{"compound": "Zr", "space_group": "P63/mmc", "system": "diffusion of interstitial F", "method": "PBEsol on rescaled r2SCAN geometries", "remark": "not checked against measurements", "3D migration energy barrier Em without zero-point correction [eV]": 1.21, "migration energy Em for three-dimensional diffusion including r2SCAN ZPE [eV]": 1.21}
{"compound": "monoclinic ZrO2", "space_group": "P21/c", "system": "nearest-neighbor F_{i}–Ti_{Zr} pair, charge -2, spin 1/2, about C1 symmetry, nucleus: Zr with 7 O at 2.08 to 2.25 Å, 3.39 Å from the atom with the most spin", "method": "DD-PBE0 on HSE06 geometries", "local spin population from Voronoi analysis [electrons]": 0.004}
{"compound": "a-La2Si2O7", "system": "reaction La-O + H2 → La-H + H-O of one molecule with one La-O bond, lowest of all such bonds tested", "method": "r2SCAN on r2SCAN+rVV10 geometries", "remark": "barely checked against measurements; a learned potential made the glass; probably about 0.2 eV too low, to judge by coupled cluster on molecules; the search is unsure in glasses with a metal; the attacked bond doesn't fully break", "barrier height ΔE‡ relative to the infinitely separated molecule and glass [eV]": 0.47}
{"compound": "OH-terminated α-cristobalite SiO2(101) with 4.9 single Si-OH groups per nm²", "system": "band of the symmetric Hf-O stretch of O bonded to C and Hf (mixed with the O-C stretch of CH3 bonded to O; one mode per cell) at the reacting site before the step O-Hf(OMe)3* + H2O → O-Hf(OH)(OMe)2* + MeOH (earlier: Hf(OMe)4 monomer binds at O-H and loses OMe as MeOH), computational cell 1.6 nm² in area", "method": "GGA-PBEsol", "mean bond length ⟨r⟩ of the stretching bonds [Å]": 1.928}
{"compound": "single interstitial Ni atom in a-Zn2SiO4", "system": "in the +3 charge state, mean over the most stable site of each cell", "method": "r²SCAN", "remark": "a learned potential made the glass", "Bader partial charge of nickel [e]": 1.48, "total spin magnetic moment [μ_B]": 1}
{"compound": "otherwise hydrogen-saturated 2×1 silicon (001) surface", "system": "band of the Si-H stretch of SiH bonded to three Si (one mode per cell) beside the reacting site before the step H2O(g) → OH* + H* (at the two atoms of one dimer (bare Si and bare Ge)), computational cell 2.4 nm² in area", "method": "rev-vdW-DF2", "remark": "not checked against measurements", "IR band intensity per simulation cell (electric field along the surface normal) [km/mol]": 18}
{"compound": "bond scission in (CH3)2NNH2* to give N(CH3)2* and NH2* on Mo(110) with a pre-existing C6H6 adlayer of density 1.7 nm⁻²", "system": "slab area 1.75 × 10⁻¹⁴ cm² per cell", "method": "harmonic transition-state theory on optB88-vdW//rev-vdW-DF2", "remark": "the same calculation in rev-vdW-DF2 missed its lab check on clean surfaces' barriers; may be too fast, as any rise to the separated fragments isn't counted", "base-10 logarithm of the forward reaction rate constant in s⁻¹ at 200 °C": 11.9, "base-10 logarithm of the forward reaction rate constant in s⁻¹ at 300 °C": 12.2, "base-10 logarithm of the forward reaction rate constant in s⁻¹ at 400 °C": 12.4}
{"compound": "bare AlN(10-10)", "system": "surface Al atom (bonded to 4 N; 0.1 Å above the adsorbate-free surface's top heavy atom) beside reacted F2 (split into 2 × F (on Al)), coverage 1.08 per nm²", "method": "PBEsol ΔSCF on r2SCAN+rVV10 geometries", "remark": "its lab check passed, but had no case like this; its calibration, in a metal, may not carry over; other products may be lower", "binding energy Eb of the aluminum 2p3/2 level with respect to the vacuum level of the surface without adsorbates (calibrated to one measured line) [eV]": 78.26}
{"compound": "Ti3AlC(001)/m-HfO2(001)/Ti3AlC(001) stack with an interstitial Cl", "system": "interface 1, 1.9 Å from the electrode's surface plane, 7.5×10¹³ /cm²", "method": "LAK", "remark": "one site in one model; not checked against measurements", "defect formation energy, EF set by the metal electrode, μ from the total energy of the Cl2 molecule [eV]": -0.99}
{"compound": "gaseous RuI2(CO)3", "system": "name: tricarbonyldiiodoruthenium", "method": "binary-encounter-Bethe (BEB) theory on G0W0 levels//ωB97X-D3(BJ)", "remark": "not checked against measurements", "σ_max (total electron-impact ionization) [Å²]": 24.9, "electron energy at the peak of the ionisation cross section [eV]": 69}
{"compound": "vapor-phase HI addition to CrO2Cl2 producing CrO(OH)Cl2I", "method": "PW6B95-D3(BJ)//ωB97X-D3(BJ)", "remark": "not checked against measurements; hybrids probably favor this open-shell state too much", "298 K reaction enthalpy [kJ/mol]": -52.4}
{"compound": "rutile (TiO2)", "system": "nearest-neighbor Mg_{Ti}–Mg_{Ti} pair, charge -1, spin 1/2, about C1 symmetry, nucleus: Ti with 6 O at 1.80 to 2.16 Å, 2.16 Å from the atom with the most spin", "method": "PBEsol on HSE06 geometries", "remark": "this charge is never the stable one", "⁴⁷Ti Fermi contact term a_iso [MHz]": 1.17, "⁴⁷Ti anisotropic hyperfine coupling b (A∥ = a + 2b) [MHz]": -0.01, "e²qQ/h of ⁴⁷Ti [MHz]": -40.9, "local spin population from Voronoi analysis [electrons]": -0.007}
{"compound": "monoclinic HfO2", "space_group": "P21/c", "system": "nearest-neighbor Ti_{Hf}–C_{O} pair, charge -1, spin 1/2, on the O site with 4 Hf at a mean 2.20 Å, about C1 symmetry, nucleus: Hf with 6 O at 2.03 to 2.26 Å and 1 C at 2.34 Å, 2.34 Å from the atom with the most spin", "method": "PBEsol on HSE06 geometries", "remark": "this charge is never the stable one", "local spin population from Voronoi analysis [electrons]": 0.071}
{"compound": "Al3Ni2", "space_group": "P-3m1", "system": "diffusion of interstitial F, at the highest saddle for diffusion in three dimensions, F next to 2 Al, host Ni/Al displaced off the lattice sites", "method": "r²SCAN", "d_min(F-Al) [Å]": 1.76, "off-center displacement of F from the vacancy at the nearest ideal Ni site [Å]": 1.30, "shortest F–V_Al distance [Å]": 3.6}
{"compound": "Al3Cu2", "space_group": "P-3m1", "system": "freestanding 0.5 nm thick membrane with (0001) surface orientation, made, slab of 5 atomic layers cleaved to leave Al 0.95 Å above the underlying Cu plane on each face", "method": "PBEsol on rescaled r2SCAN geometries", "remark": "this method missed its lab check on elements' work functions", "WF [eV]": 4.36}
{"compound": "Si DB with Si_2O backbonding near the HfSiO4/Si(001) interface", "system": "0.7 Å into the Si from interface 1, the upper (001) face of Si against HfSiO4, total charge -1, reaction: Si-H → H in one of that atom's back bonds", "method": "r²SCAN", "remark": "one path at one site in one model; a carrier stays in the bands, so the reacting atoms have another charge; the same calculation in HSE06 missed its lab check", "energy barrier from the initial state to the transition state [eV]": 1.93}